formula  space group  system  theory  remark  result
C1 Ge1 Si2  P-4m2  -1% strain applied along the [100] axis  GFN1-xTB (tight binding)  -  density of electronic states g(E) within roughly 0.2 eV on either side of the Fermi level 0.111 states/eV per atom; E(ε) − E(0) 0.903 meV per atom; uniaxial stress (tension positive) -1.692 GPa
C1 Sb4 Zr4  I4/mmm  -  RPBE  -  density of electronic states g(E) within roughly 0.2 eV on either side of the Fermi level 0.761 states/eV per atom
1T-platinum ditelluride  -  -  LDA  -  density of electronic states g(E) within roughly 0.2 eV on either side of the Fermi level 0.420 states/eV per atom; avg. Fermi velocity vF 5.907 10⁵ m/s
Ba2 O6 Pb1 Sn1  P4/mmm  -  PW91  doubtful  density of electronic states g(E) within roughly 0.2 eV on either side of the Fermi level 0.116 states/eV per atom
BaPbO2S  P4/mmm  at 3 GPa  RPBE  doubtful  density of electronic states g(E) within roughly 0.2 eV on either side of the Fermi level 0.247 states/eV per atom
Ir1 Ni1 Pt2 Si2  R-3m  at a pressure of 8 GPa  AM05  -  density of electronic states g(E) within roughly 0.2 eV on either side of the Fermi level 0.660 states/eV per atom
Mo3 N4 Nb1  Cmmm  -  revPBE  -  density of electronic states g(E) within roughly 0.2 eV on either side of the Fermi level 0.613 states/eV per atom
Re1 Si1 Ti1  P-62m  -  PBE  -  density of electronic states g(E) within roughly 0.2 eV on either side of the Fermi level 0.248 states/eV per atom
PdNiGeSi  P4mm  +1.6% biaxial strain in the (100) plane, other dimensions held  PBEsol  -  density of electronic states g(E) within roughly 0.2 eV on either side of the Fermi level 0.313 states/eV per atom; E(ε) − E(0) 7.039 meV per atom; mean biaxial stress (tension positive) 5.155 GPa
Ta1 Ti1  Cmmm  -  rSCAN  -  density of electronic states g(E) within roughly 0.2 eV on either side of the Fermi level 1.608 states/eV per atom; avg. Fermi velocity vF 3.735 10⁵ m/s
Mo1 N2 Ti1  P-3m1  in the ZrMoN2 lattice  LDA  -  density of electronic states g(E) within roughly 0.2 eV on either side of the Fermi level 0.320 states/eV per atom; avg. Fermi velocity vF 3.122 10⁵ m/s
rock-salt ScN  Fm-3m  +0.5% uniaxial strain along [001]  PBEsol  -  density of electronic states g(E) within roughly 0.2 eV on either side of the Fermi level 0.031 states/eV per atom; E(ε) − E(0) 0.293 meV per atom; uniaxial stress (tension positive) 1.862 GPa